At the DFT (r2SCAN) level, Zr$_5$Ru$_4$Al in P4/mmm, #123 shows a colour CIELAB (L*) of 78, a colour CIELAB (a*) of 1, a colour CIELAB (b*) of 3 and a colour CIELAB (C*) of 3.
At the DFT (r2SCAN) level, Ta$_4$GeC$_2$S in P$\bar{6}$m2, #187 shows a colour CIELAB (L*) of 80, a colour CIELAB (a*) of 3, a colour CIELAB (b*) of 9 and a colour CIELAB (C*) of 10.
At the DFT (r2SCAN) level, Zr$_4$GaAlC$_2$ in P$\bar{6}$m2, #187 shows a colour CIELAB (L*) of 72, a colour CIELAB (a*) of 4, a colour CIELAB (b*) of -2 and a colour CIELAB (C*) of 5.
At the DFT (r2SCAN) level, BaIr$_2$Al$_5$ in Immm, #71 shows a colour CIELAB (L*) of 73, a colour CIELAB (a*) of 4, a colour CIELAB (b*) of 9 and a colour CIELAB (C*) of 9.
At the DFT (r2SCAN) level, TiTa3N4 in Pm-3m shows a colour CIELAB (L*) of 96, a colour CIELAB (a*) of -1, a colour CIELAB (b*) of 3 and a colour CIELAB (C*) of 3.
According to DFT (r2SCAN), Ba$_2$Ag$_3$In$_4$Ge in P$\bar{4}$m2, #115 has a colour CIELAB (L*) of 79, a colour CIELAB (a*) of 3, a colour CIELAB (b*) of 5 and a colour CIELAB (C*) of 6.
According to DFT (r2SCAN), Mg$_2$AgAl in Amm2, #38 has a colour CIELAB (L*) of 90, a colour CIELAB (a*) of 1, a colour CIELAB (b*) of -2 and a colour CIELAB (C*) of 2.
According to DFT (r2SCAN), YNiP in P-6m2 has a colour CIELAB (L*) of 69, a colour CIELAB (a*) of 11, a colour CIELAB (b*) of 10 and a colour CIELAB (C*) of 15.
At the DFT (r2SCAN) level, Sc$_2$Pd$_2$Al in C2/c, #15 shows a colour CIELAB (L*) of 77, a colour CIELAB (a*) of 4, a colour CIELAB (b*) of 9 and a colour CIELAB (C*) of 10.
At the DFT (r2SCAN) level, ZrWGe in Pnma, #62 shows a colour CIELAB (L*) of 76, a colour CIELAB (a*) of -1, a colour CIELAB (b*) of 3 and a colour CIELAB (C*) of 3.
At the DFT (r2SCAN) level, Ca$_2$HfTaAs$_4$ in P2/m, #10 shows a colour CIELAB (L*) of 67, a colour CIELAB (a*) of 1, a colour CIELAB (b*) of 7 and a colour CIELAB (C*) of 7.
At the DFT (r2SCAN) level, Ag$_7$In$_4$Ga in C2/m, #12 shows a colour CIELAB (L*) of 89, a colour CIELAB (a*) of 0.00, a colour CIELAB (b*) of 0.00 and a colour CIELAB (C*) of 0.00.
According to DFT (r2SCAN), Ca$_2$Pd$_2$Ag in Immm, #71 has a colour CIELAB (L*) of 76, a colour CIELAB (a*) of -3, a colour CIELAB (b*) of 4 and a colour CIELAB (C*) of 5.
According to DFT (r2SCAN), Mg3Al4Ge2 in P-62m has a colour CIELAB (L*) of 84, a colour CIELAB (a*) of 1, a colour CIELAB (b*) of -4 and a colour CIELAB (C*) of 4.
At the DFT (r2SCAN) level, CaGe in Cmcm, #63 shows a colour CIELAB (L*) of 71, a colour CIELAB (a*) of -7, a colour CIELAB (b*) of -2 and a colour CIELAB (C*) of 7.
At the DFT (r2SCAN) level, Sc$_5$HfAl$_6$ in Immm, #71 shows a colour CIELAB (L*) of 82, a colour CIELAB (a*) of -1, a colour CIELAB (b*) of 3 and a colour CIELAB (C*) of 4.
At the DFT (r2SCAN) level, Li$_3$Ag$_2$Ge$_3$ in Pn$\bar{3}$m, #224 shows a colour CIELAB (L*) of 90, a colour CIELAB (a*) of -1, a colour CIELAB (b*) of 4 and a colour CIELAB (C*) of 4.
According to r²SCAN+rVV10, Ca$_2$Ge$_2$Bi in Cmmm, #65 has a colour CIELAB (L*) of 69, a colour CIELAB (a*) of -2, a colour CIELAB (b*) of -9 and a colour CIELAB (C*) of 9.
At the DFT (r2SCAN) level, TiSnAs in P4/nmm, #129 shows a colour CIELAB (L*) of 76, a colour CIELAB (a*) of 0.00, a colour CIELAB (b*) of -2 and a colour CIELAB (C*) of 2.
At the DFT (r2SCAN) level, Mg$_4$Rh$_7$P$_6$ in Im$\bar{3}$m, #229 shows a colour CIELAB (L*) of 79, a colour CIELAB (a*) of 5, a colour CIELAB (b*) of 3 and a colour CIELAB (C*) of 5.
According to DFT (r2SCAN), Zr$_4$MoIn$_3$ in P4/mmm, #123 has a colour CIELAB (L*) of 78, a colour CIELAB (a*) of 0.00, a colour CIELAB (b*) of 1 and a colour CIELAB (C*) of 1.
According to r²SCAN+rVV10, stannite Ag$_2$ZnSnTe$_4$ has a colour CIELAB (L*) of 60, a colour CIELAB (a*) of 2, a colour CIELAB (b*) of -6 and a colour CIELAB (C*) of 6.
According to r²SCAN+rVV10, Y$_6$MgTe$_8$ in Fm$\bar{3}$m, #225 has a colour CIELAB (L*) of 43, a colour CIELAB (a*) of 2, a colour CIELAB (b*) of -25 and a colour CIELAB (C*) of 25.
At the DFT (r2SCAN) level, Ba3Zn4Ge4 in Immm shows a colour CIELAB (L*) of 76, a colour CIELAB (a*) of -1, a colour CIELAB (b*) of 0.00 and a colour CIELAB (C*) of 1.
According to DFT (r2SCAN), Ca2PdP3 in Fmmm has a colour CIELAB (L*) of 68, a colour CIELAB (a*) of 0.00, a colour CIELAB (b*) of -5 and a colour CIELAB (C*) of 5.
At the r²SCAN+rVV10 level, Sr$_2$C$_2$At in C2/c, #15 shows a colour CIELAB (L*) of 44, a colour CIELAB (a*) of 2, a colour CIELAB (b*) of 5 and a colour CIELAB (C*) of 6.
At the DFT (r2SCAN) level, ZrTa$_2$Nb$_6$ in C2/m, #12 shows a colour CIELAB (L*) of 77, a colour CIELAB (a*) of 4, a colour CIELAB (b*) of 0.00 and a colour CIELAB (C*) of 4.
At the DFT (r2SCAN) level, BaAl3Ge2 in C2/m shows a colour CIELAB (L*) of 78, a colour CIELAB (a*) of 0.00, a colour CIELAB (b*) of -3 and a colour CIELAB (C*) of 3.
According to DFT (r2SCAN), Ti$_3$Rh$_2$Cu in P4/mmm, #123 has a colour CIELAB (L*) of 71, a colour CIELAB (a*) of 9, a colour CIELAB (b*) of 0.00 and a colour CIELAB (C*) of 9.
According to DFT (r2SCAN), LaIrPd2Al4 in R-3m has a colour CIELAB (L*) of 76, a colour CIELAB (a*) of -5, a colour CIELAB (b*) of 6 and a colour CIELAB (C*) of 8.
According to DFT (r2SCAN), Sr2PtSi2 in C2/m has a colour CIELAB (L*) of 70, a colour CIELAB (a*) of -6, a colour CIELAB (b*) of 3 and a colour CIELAB (C*) of 7.
According to DFT (r2SCAN), Ba2PdZn6Al in R-3m has a colour CIELAB (L*) of 82, a colour CIELAB (a*) of -3, a colour CIELAB (b*) of 2 and a colour CIELAB (C*) of 4.